Computed values

When a lead dopant on a thallium site (site 2 of 2) in orthorhombic AuTlSb (Pna2_1, #33) (1 in 8) is calculated with r2SCAN, the substitution energy is 0.3 eV. We ran r2SCAN+D3(BJ) on Zr substituting for Bi (site 2 of 3) in Bi3SbTe6 (P21/m) (1 in 12) (remark: doubtful: it includes the strain energy of another functional's geometry) and found that its substitution energy is -1.6 eV.